Relaxed structures from a DFT study of these cases:
- the Σ51 (551)[1-10] symmetric tilt grain boundary in fcc Cu; pulled along its normal at 0 K with the lateral lattice held, 48-site bicrystal 2.5 Å across at its narrowest with boundaries 12 Å apart
- a perfect crystal of fcc Cu; pulled normal to (551) at 0 K with the lateral lattice held and no shear, in its smallest cell

They can include metastable forms, forms that only their symmetry keeps from distorting, and reference structures, such as a clean host or a free molecule. Many lattices were held, and may come from another functional. Learned potentials proposed many of the starting structures, and made any amorphous part.

A periodic cell (1 Cu atom), relaxed in r2SCAN with the lattice held, which leaves a tensile stress of 22.4 GPa along z:
1
Lattice="-2.5334 0 0 1.2667 1.9511 1.3646 0 -0.3548 -3.4115" pbc="T T T"
Cu 0 0 0

A periodic cell (1 Cu atom), relaxed in r2SCAN with the lattice held, which leaves a tensile stress of 22.6 GPa along z:
1
Lattice="-2.5334 0 0 1.2667 1.9511 1.2818 0 -0.3548 -3.2046" pbc="T T T"
Cu 0 0 0

A periodic cell (1 Cu atom), relaxed in PBEsol with the lattice held, which leaves a tensile stress of 0.9 GPa along z:
1
Lattice="-2.5238 0 0 1.2619 1.9437 0.9996 0 -0.3534 -2.499" pbc="T T T"
Cu 0 0 0

A periodic cell (1 Cu atom), relaxed in PBEsol with the lattice held, which leaves a tensile stress of 7.4 GPa along z:
1
Lattice="-2.5238 0 0 1.2619 1.9437 1.0296 0 -0.3534 -2.5739" pbc="T T T"
Cu 0 0 0

A periodic cell (1 Cu atom), relaxed in PBEsol with the lattice held, which leaves a tensile stress of 12.4 GPa along z:
1
Lattice="-2.5238 0 0 1.2619 1.9437 1.0596 0 -0.3534 -2.6489" pbc="T T T"
Cu 0 0 0

A periodic cell (1 Cu atom), relaxed in PBEsol with the lattice held, which leaves a tensile stress of 16.2 GPa along z:
1
Lattice="-2.5238 0 0 1.2619 1.9437 1.0895 0 -0.3534 -2.7239" pbc="T T T"
Cu 0 0 0

A periodic cell (1 Cu atom), relaxed in PBEsol with the lattice held, which leaves a tensile stress of 19.1 GPa along z:
1
Lattice="-2.5238 0 0 1.2619 1.9437 1.1195 0 -0.3534 -2.7988" pbc="T T T"
Cu 0 0 0

A periodic cell (1 Cu atom), relaxed in PBEsol with the lattice held, which leaves a tensile stress of 20.7 GPa along z:
1
Lattice="-2.5238 0 0 1.2619 1.9437 1.1495 0 -0.3534 -2.8738" pbc="T T T"
Cu 0 0 0

A periodic cell (1 Cu atom), relaxed in PBEsol with the lattice held, which leaves a tensile stress of 21.9 GPa along z:
1
Lattice="-2.5238 0 0 1.2619 1.9437 1.1795 0 -0.3534 -2.9488" pbc="T T T"
Cu 0 0 0

A periodic cell (1 Cu atom), relaxed in PBEsol with the lattice held, which leaves a tensile stress of 22.8 GPa along z:
1
Lattice="-2.5238 0 0 1.2619 1.9437 1.2095 0 -0.3534 -3.0237" pbc="T T T"
Cu 0 0 0

A periodic cell (1 Cu atom), relaxed in PBEsol with the lattice held, which leaves a tensile stress of 23.3 GPa along z:
1
Lattice="-2.5238 0 0 1.2619 1.9437 1.2395 0 -0.3534 -3.0987" pbc="T T T"
Cu 0 0 0

A periodic cell (1 Cu atom), relaxed in PBEsol with the lattice held, which leaves a tensile stress of 23.5 GPa along z:
1
Lattice="-2.5238 0 0 1.2619 1.9437 1.2695 0 -0.3534 -3.1737" pbc="T T T"
Cu 0 0 0

A periodic cell (1 Cu atom), relaxed in PBEsol with the lattice held, which leaves a tensile stress of 23.6 GPa along z:
1
Lattice="-2.5238 0 0 1.2619 1.9437 1.2995 0 -0.3534 -3.2486" pbc="T T T"
Cu 0 0 0

A periodic cell (1 Cu atom), relaxed in PBEsol with the lattice held, which leaves a tensile stress of 23.5 GPa along z:
1
Lattice="-2.5238 0 0 1.2619 1.9437 1.3594 0 -0.3534 -3.3986" pbc="T T T"
Cu 0 0 0

A periodic cell (1 Cu atom), relaxed in PBEsol with the lattice held, which leaves a tensile stress of 23.3 GPa along z:
1
Lattice="-2.5238 0 0 1.2619 1.9437 1.3894 0 -0.3534 -3.4735" pbc="T T T"
Cu 0 0 0

A periodic cell (1 Cu atom), relaxed in PBEsol with the lattice held, which leaves a tensile stress of 23.1 GPa along z:
1
Lattice="-2.5238 0 0 1.2619 1.9437 1.4194 0 -0.3534 -3.5485" pbc="T T T"
Cu 0 0 0

A periodic cell (1 Cu atom), relaxed in PBEsol with the lattice held, which leaves a tensile stress of 23.5 GPa along z:
1
Lattice="-2.5238 0 0 1.2619 1.9437 1.3444 0 -0.3534 -3.3611" pbc="T T T"
Cu 0 0 0

A periodic cell (1 Cu atom), relaxed in PBEsol with the lattice held, which leaves a tensile stress of 23.6 GPa along z:
1
Lattice="-2.5238 0 0 1.2619 1.9437 1.3369 0 -0.3534 -3.3424" pbc="T T T"
Cu 0 0 0

A periodic cell (1 Cu atom), relaxed in RPBE with the lattice held, which leaves a tensile stress of 0.9 GPa along z:
1
Lattice="-2.6022 0 0 1.3011 2.0041 1.0306 0 -0.3644 -2.5766" pbc="T T T"
Cu 0 0 0

A periodic cell (1 Cu atom), relaxed in RPBE with the lattice held, which leaves a tensile stress of 5.6 GPa along z:
1
Lattice="-2.6022 0 0 1.3011 2.0041 1.0615 0 -0.3644 -2.6539" pbc="T T T"
Cu 0 0 0

A periodic cell (1 Cu atom), relaxed in RPBE with the lattice held, which leaves a tensile stress of 9.3 GPa along z:
1
Lattice="-2.6022 0 0 1.3011 2.0041 1.0925 0 -0.3644 -2.7312" pbc="T T T"
Cu 0 0 0

A periodic cell (1 Cu atom), relaxed in RPBE with the lattice held, which leaves a tensile stress of 12.2 GPa along z:
1
Lattice="-2.6022 0 0 1.3011 2.0041 1.1234 0 -0.3644 -2.8084" pbc="T T T"
Cu 0 0 0

A periodic cell (1 Cu atom), relaxed in RPBE with the lattice held, which leaves a tensile stress of 14.2 GPa along z:
1
Lattice="-2.6022 0 0 1.3011 2.0041 1.1543 0 -0.3644 -2.8857" pbc="T T T"
Cu 0 0 0

A periodic cell (1 Cu atom), relaxed in RPBE with the lattice held, which leaves a tensile stress of 15.4 GPa along z:
1
Lattice="-2.6022 0 0 1.3011 2.0041 1.1852 0 -0.3644 -2.963" pbc="T T T"
Cu 0 0 0
